DFT results

| crystal | symmetry | system | method | remark | result |
|---|---|---|---|---|---|
| CaLaCuGaO5 | Cm, monoclinic | (110)-oriented surface | r²SCAN | - | specific surface energy 1.18 J/m² |
| LiHg32Be6MoSe40 | P-4, tetragonal | - | r2SCAN+rVV10 | - | enthalpy of formation -0.33 eV atom⁻¹ |
| Mg4Rh7As6 | Im-3m, cubic | helium in an interstitial position (He_i) | revTPSS | in a cell of 17 atoms | binding energy of a single interstitial He atom -2.21 eV; lattice volume expansion due to a single helium interstitial 6.1 Å3 |
| BaBiO3 | P-1, triclinic | - | GGA-PBEsol | - | enthalpy of formation -1.81 eV atom⁻¹ |